{"compound": "amorphous SiO2 with 4.1 OH per nm²", "system": "etch step (*O)Si(OH)3 + H2O(g) → *OH + Si(OH)4(g) (H2O breaking the last Si-O back bond; once the site has reacted with 2 H2O), at the Si that starts bonded to O at 1.61, O at 1.61, O at 1.63 and O at 1.65 Å, whose 1.63 Å bond breaks, 1.45 nm² cell", "method": "HSE06-D3(BJ)//r2SCAN+rVV10 with a ωB97M-V cluster correction", "remark": "r2SCAN+rVV10 missed its lab check on barriers; one patch of a glass that a learned potential made; one site of one small amorphous model; the surface is metastable, as it has a lower form", "activation barrier (from the adsorbed state) [eV]": 1.68, "transition-state energy (relative to the separated reactants) [eV]": 1.02, "reverse barrier (from the adsorbed products) [eV]": 1.45}
{"compound": "H/Si(100)-(2×1) at one H per dimer atom", "system": "reaction Si-H* + HfCp2Me2 → Si-Hf(C5H5)2Me* + CH4 (HfCp2Me2 = bis(cyclopentadienyl)dimethylhafnium), 1.18 nm² of surface per supercell", "method": "r2SCAN+rVV10", "remark": "this method missed its lab check on barriers", "activation barrier (from the adsorbed state) [eV]": 0.94, "transition-state energy (relative to the separated reactants) [eV]": 0.42}
{"compound": "Si0.5Ge0.5(100), with OH on each dimer's Si and H on its Ge, on alternate sides of the row", "system": "reaction Ge-H* + SiMe3(NMe2) → Ge-SiMe3* + HNMe2 (SiMe3(NMe2) = (dimethylamino)trimethylsilane), 1.22 nm² of surface per supercell", "method": "rev-vdW-DF2//r2SCAN+rVV10", "remark": "r2SCAN+rVV10 missed its lab check on barriers; one random arrangement of the alloy", "activation barrier (from the adsorbed state) [eV]": 1.16, "transition-state energy (relative to the separated reactants) [eV]": 0.33}
{"compound": "amorphous Al2O3 with 7.2 OH/nm²", "system": "reaction C5H15N2OSi* + H* → C5H16N2OSi at a full inhibitor layer of tris(dimethylamino)(methyl)silane (bound by SiMe(NMe2)3 + H* → SiC5H15N2* + C2H7N; 1.8 per nm²), 1.11 nm² of surface per supercell", "method": "optB88-vdW//r2SCAN+rVV10", "remark": "r2SCAN+rVV10 missed its lab check on layers' densities and losses; one patch of a glass that a learned potential made; the slab has a lower form", "activation barrier [eV]": 0.74, "reaction energy (to the adsorbed products) [eV]": 0.63, "reaction energy (to the separated products) [eV]": 2.04, "desorption energy of the gaseous product [eV]": 1.41}